{"formula": "clean (010) surface of orthorhombic NiSi (Pnma, b < a and b < c)", "case": "reaction Hf(NMe2)4 → Hf(NMe2)3* + NMe2* (with further changes of bonds; Hf(NMe2)4 = tetrakis(dimethylamido)hafnium), 1.13 nm² supercell, gas pressure 10 Pa", "xc": "transition-state theory on r²SCAN+rVV10", "remark": "this method missed its lab check on sticking probabilities; a lower path may exist; crowded by its periodic images; other bonds change too; the product can fall back, so it assumes a further step that takes 1 s; the slab has a lower form", "log10 of net reaction events per site per second at 150 °C, disregarding competing reactions": 1.7, "log10 of net reaction events per site per second at 250 °C, disregarding competing reactions": 3.5, "log10 of net reaction events per site per second at 350 °C, disregarding competing reactions": 3.2, "log10 of net reaction events per site per second at 450 °C, disregarding competing reactions": 2.8}
{"formula": "clean Ru(0001) surface", "case": "reaction [C4H9S]* + Si(OH)(OtBu)3 → OH* + [C4H9S]Si(OtBu)3 (Si(OH)(OtBu)3 = tris(tert-butoxy)(hydroxy)silane) at a full inhibitor layer of butanethiol (bound by BuSH → C4H9S* + ½ H2; 5.7 per nm²), 1.57 nm² supercell, gas pressure 10 Pa", "xc": "transition-state theory on rev-vdW-DF2//r²SCAN+rVV10", "remark": "not checked against measurements; a surface atom is drawn up, over an unknown barrier; an inhibitor lifts off the surface, over an unknown barrier; from a constrained structure, not a true saddle; its electronic state is in doubt; the final products' energy is unknown; with estimated vibrations", "log10 of net reaction events per site per second at 150 °C, disregarding competing reactions": -91.0, "log10 of net reaction events per site per second at 250 °C, disregarding competing reactions": -74.1, "log10 of net reaction events per site per second at 350 °C, disregarding competing reactions": -62.5}
{"formula": "W(110), with half a layer of O in threefold hollows (2×1)", "case": "reaction [C6H6N]* + Ru(EtCp)2 → EtCp* + [C6H6N]Ru(EtCp) (Ru(EtCp)2 = bis(ethylcyclopentadienyl)ruthenium) at a full inhibitor layer of aniline (bound by aniline → C6H6N* + ½ H2; 3.5 per nm²), less one molecule per cell,, 1.70 nm² cell, gas at 10 Pa", "xc": "transition-state theory on rev-vdW-DF2//r²SCAN+rVV10", "remark": "not checked against measurements; a lower path may exist; an inhibitor lifts off the surface, over an unknown barrier; from a constrained structure, not a true saddle; the final products' energy is unknown; with estimated vibrations", "log10 of net reaction events per site per second at 150 °C, disregarding competing reactions": -32.2, "log10 of net reaction events per site per second at 250 °C, disregarding competing reactions": -26.3, "log10 of net reaction events per site per second at 350 °C, disregarding competing reactions": -22.2}
{"formula": "clean Cu(111) surface", "case": "reaction [C6H4N3]* + Ru(tmm)(CO)3 → [C6H4N3]Ru(tmm)(CO)2* + CO (Ru(tmm)(CO)3 = tricarbonyl(trimethylenemethane)ruthenium) at a full inhibitor layer of benzotriazole (bound by benzotriazole → C6H4N3* + ½ H2; 4.7 per nm²), less one molecule per cell,, 1.48 nm² supercell, gas pressure 10 Pa", "xc": "transition-state theory on optB88-vdW//r²SCAN+rVV10", "remark": "not checked against measurements; with estimated vibrations", "log10 of net reaction events per site per second at 150 °C, disregarding competing reactions": -20.9, "log10 of net reaction events per site per second at 250 °C, disregarding competing reactions": -17.1, "log10 of net reaction events per site per second at 350 °C, disregarding competing reactions": -14.5}
{"formula": "α-cristobalite SiO2(101) with 4.9 Cl per nm²", "case": "reaction MoOCl4 → MoOCl4(Cl)* (in which the surface's Si-Cl bond parts, with what it took from the surface in brackets), 1.63 nm² cell, gas at 10 Pa", "xc": "transition-state theory on rev-vdW-DF2//r²SCAN+rVV10", "remark": "this method missed its lab check on sticking probabilities; the product can fall back, so it assumes a further step that takes 1 s", "log10 of net reaction events per site per second at 150 °C, disregarding competing reactions": -13.4, "log10 of net reaction events per site per second at 250 °C, disregarding competing reactions": -13.1, "log10 of net reaction events per site per second at 350 °C, disregarding competing reactions": -13.1, "log10 of net reaction events per site per second at 450 °C, disregarding competing reactions": -13.2}
{"formula": "a-HfO2 slab with 6.7 surface OH per nm²", "case": "reaction [C4H9S]* + HfCp(OMe)3 → OMe* + [C4H9S]Hf(C5H5)(OMe)2 (HfCp(OMe)3 = (cyclopentadienyl)trimethoxohafnium) at a full inhibitor layer of butanethiol (bound by BuSH + OH* → C4H9S* + H2O; 3.3 per nm²), 1.19 nm² supercell, gas pressure 10 Pa", "xc": "transition-state theory on HSE06-D3(BJ)//r²SCAN+rVV10", "remark": "not checked against measurements; from a constrained structure, not a true saddle; in the adsorbed product the ligand only bridges to the surface; one patch of a glass that a learned potential made; with estimated vibrations", "log10 of net reaction events per site per second at 150 °C, disregarding competing reactions": -2.9, "log10 of net reaction events per site per second at 250 °C, disregarding competing reactions": -3.8, "log10 of net reaction events per site per second at 350 °C, disregarding competing reactions": -4.3}
{"formula": "pristine TiN(100)", "case": "reaction [C7H6O]* + Mo(CO)6 → [C7H6O]Mo(CO)5* + CO at a full inhibitor layer of benzaldehyde (bound by benzaldehyde → benzaldehyde*; 2.2 per nm²), less one molecule per cell,, 1.78 nm² supercell, gas pressure 10 Pa", "xc": "transition-state theory on optB88-vdW//r²SCAN+rVV10", "remark": "not checked against measurements; its electronic state is in doubt; with estimated vibrations", "log10 of net reaction events per site per second at 150 °C, disregarding competing reactions": 4.1, "log10 of net reaction events per site per second at 250 °C, disregarding competing reactions": 3.5, "log10 of net reaction events per site per second at 350 °C, disregarding competing reactions": 2.8}
{"formula": "amorphous WO3 slab with a surface OH density of 4.1 per nm², modeling the native oxide on tungsten", "case": "reaction C6H11* + H2 → C6H12 + H* at a full inhibitor layer of 3-hexyne (bound by hexyne + H* → C6H11*; 2.7 per nm²), 1.46 nm² supercell, gas pressure 10 Pa", "xc": "transition-state theory on rev-vdW-DF2//r²SCAN+rVV10", "remark": "r2SCAN+rVV10 missed its lab check on layers' densities and losses; an approximate top, which may be no true saddle; one patch of a glass that a learned potential made; the loss may only thin the layer; with estimated vibrations", "log10 of net reaction events per site per second at 150 °C, disregarding competing reactions": -28.2, "log10 of net reaction events per site per second at 250 °C, disregarding competing reactions": -22.1, "log10 of net reaction events per site per second at 350 °C, disregarding competing reactions": -18.0, "log10 of net reaction events per site per second at 450 °C, disregarding competing reactions": -14.9}
{"formula": "clean Mo(110) surface", "case": "reaction C8H20NSi* + H2 → SiMe2(nBu)(NMe2) + H* at a full inhibitor layer of butyl(dimethylamino)dimethylsilane (bound by SiMe2(nBu)(NMe2) → SiC8H20N* + ½ H2; 2.0 per nm²), 1.54 nm² supercell, gas pressure 10 Pa", "xc": "transition-state theory on r²SCAN+rVV10", "remark": "this method missed its lab check on layers' densities and losses; a barrierless path may exist; a higher saddle may lie on the way; the loss may only thin the layer", "log10 of net reaction events per site per second at 150 °C, disregarding competing reactions": -5.0, "log10 of net reaction events per site per second at 250 °C, disregarding competing reactions": -0.7, "log10 of net reaction events per site per second at 350 °C, disregarding competing reactions": 1.6, "log10 of net reaction events per site per second at 450 °C, disregarding competing reactions": 3.0}
{"formula": "Si(110), with one H on each top Si atom", "case": "reaction Ge2H6 → GeH2(GeH3)* + H* (opening one of the surface's Si-Si bonds), 1.25 nm² cell, gas at 10 Pa", "xc": "transition-state theory on optB88-vdW//r²SCAN+rVV10", "remark": "r2SCAN+rVV10 missed its lab check on sticking probabilities; a higher saddle may lie on the way; other bonds change too; the product can fall back, so it assumes a further step that takes 1 s", "log10 of net reaction events per site per second at 150 °C, disregarding competing reactions": -23.2, "log10 of net reaction events per site per second at 250 °C, disregarding competing reactions": -18.8, "log10 of net reaction events per site per second at 350 °C, disregarding competing reactions": -17.2, "log10 of net reaction events per site per second at 450 °C, disregarding competing reactions": -16.5}
{"formula": "Ge(100)-(2×1), with one H on each dimer atom", "case": "reaction Ge-H* + Si2H6 → Ge-SiH3* + SiH4, 1.28 nm² cell, gas at 10 Pa", "xc": "transition-state theory on HSE06-D3(BJ)//r²SCAN+rVV10", "remark": "r2SCAN+rVV10 missed its lab check on sticking probabilities; other bonds change too; with estimated vibrations", "log10 of net reaction events per site per second at 150 °C, disregarding competing reactions": -17.0, "log10 of net reaction events per site per second at 250 °C, disregarding competing reactions": -13.4, "log10 of net reaction events per site per second at 350 °C, disregarding competing reactions": -10.9, "log10 of net reaction events per site per second at 450 °C, disregarding competing reactions": -9.1}
{"formula": "OH-terminated a-MoO3 (4.1 OH/nm²) as a model for molybdenum native oxide", "case": "reaction O-H* + MoO2Cl2 → O-MoO2Cl* + HCl at a full inhibitor layer of ethanol (bound by EtOH + OH* → C2H5O* + H2O; 3.4 per nm²), less one molecule per cell,, 1.46 nm² supercell, gas pressure 10 Pa", "xc": "transition-state theory on ωB97M-V//r²SCAN+rVV10", "remark": "not checked against measurements; a structure isn't fully relaxed; from a constrained structure, not a true saddle; one patch of a glass that a learned potential made; with estimated vibrations", "log10 of net reaction events per site per second at 250 °C, disregarding competing reactions": -3.0, "log10 of net reaction events per site per second at 400 °C, disregarding competing reactions": -2.6, "log10 of net reaction events per site per second at 550 °C, disregarding competing reactions": -2.3}
{"formula": "a-InGaZnO4 slab with 6.9 surface OH per nm²", "case": "reaction Hf(NEtMe)4 → Hf(NEtMe)3* + NEtMe* (Hf(NEtMe)4 = tetrakis(ethylmethylamido)hafnium), 2.33 nm² supercell, gas pressure 10 Pa", "xc": "transition-state theory on rev-vdW-DF2//r²SCAN+rVV10", "remark": "this method missed its lab check on sticking probabilities; a higher saddle may lie on the way; a lower path may exist; includes a rearrangement of the surface; one patch of a glass that a learned potential made; the adsorbed molecule has a nearly broken bond; the product can fall back, so it assumes a further step that takes 1 s; the slab has a lower form; with estimated vibrations", "log10 of net reaction events per site per second at 150 °C, disregarding competing reactions": -11.4, "log10 of net reaction events per site per second at 250 °C, disregarding competing reactions": -9.3, "log10 of net reaction events per site per second at 350 °C, disregarding competing reactions": -9.0, "log10 of net reaction events per site per second at 450 °C, disregarding competing reactions": -10.3}
{"formula": "wurtzite CoO(0001) with 5.7 bridging OH per nm² (a model of cobalt's native oxide)", "case": "reaction C4H12NOSi* + H* → C4H13NOSi at a full inhibitor layer of bis(dimethylamino)dimethylsilane (bound by SiMe2(NMe2)2 + H* → SiC4H12N* + C2H7N; 2.8 per nm²), 1.40 nm² cell", "xc": "transition-state theory on rev-vdW-DF2//r²SCAN+rVV10", "remark": "r2SCAN+rVV10 missed its lab check on layers' densities and losses; the saddle may be that of another motion; this method nearly closes the oxide's gap", "log10 of net reaction events per site per second at 150 °C, disregarding competing reactions": -1.2, "log10 of net reaction events per site per second at 250 °C, disregarding competing reactions": 1.7, "log10 of net reaction events per site per second at 350 °C, disregarding competing reactions": 3.7, "log10 of net reaction events per site per second at 450 °C, disregarding competing reactions": 5.1}
{"formula": "bare C54 TiSi2(001) surface", "case": "reaction C6H6N* + H2O → aniline + OH* at a full inhibitor layer of aniline (bound by aniline → C6H6N* + H*; 4.5 per nm²), 1.57 nm² supercell, gas pressure 10 Pa", "xc": "transition-state theory on rev-vdW-DF2//r²SCAN+rVV10", "remark": "r2SCAN+rVV10 missed its lab check on layers' densities and losses; a higher saddle may lie on the way; a lower path may exist; the loss may only thin the layer; the saddle may be that of another motion; the slab has a lower form", "log10 of net reaction events per site per second at 150 °C, disregarding competing reactions": -3.1, "log10 of net reaction events per site per second at 250 °C, disregarding competing reactions": -1.4, "log10 of net reaction events per site per second at 350 °C, disregarding competing reactions": -0.5, "log10 of net reaction events per site per second at 450 °C, disregarding competing reactions": -0.2}
{"formula": "AlN(0001), with NH2 on three in four of the top Al atoms and NH3 on the rest, carrying the product of N-H* + Ru(acac)3 → N-Ru(acac)2* + Hacac", "case": "reaction Ru(acac)2* + H2 → RuH(acac)* + Hacac, 1.00 nm² cell, gas at 10 Pa", "xc": "transition-state theory on rev-vdW-DF2//r²SCAN+rVV10", "remark": "not checked against measurements; a lower path may exist; the polar slab has an unscreened field; the precursor's own reaction is doubtful", "log10 of net reaction events per site per second at 150 °C, disregarding competing reactions": -9.6, "log10 of net reaction events per site per second at 250 °C, disregarding competing reactions": -7.3, "log10 of net reaction events per site per second at 350 °C, disregarding competing reactions": -5.8, "log10 of net reaction events per site per second at 450 °C, disregarding competing reactions": -4.7}